Compound & Space group & Case & Theory & Average volume per atom [A^3/atom] \\
\hline
K3FrI4 & Cmmm & - & DFT (PBEsol) & 47 \\
PbHgCu2S4 & I-42m & pressurized to 3 GPa & SevenNet-0 (machine-learned potential) & 22 \\
BaO & P63/mmc & - & DFT (PBEsol) & 24 \\
ZnPtCoZr & F-43m & - & MS-B86bl & 15 \\
Zn2CoSn & P63/mmc & - & MACE-MPA-0 (machine-learned potential) & 16 \\
AlIn5Ag2 & I4/mmm & - & r2SCAN meta-GGA & 22 \\
AgZnAu10 & C2/m & - & PET-MAD-S 1.6 (machine-learned potential) & 17 \\
Hf2CdZnMg2O8 & Imm2 & - & r2SCAN meta-GGA & 12 \\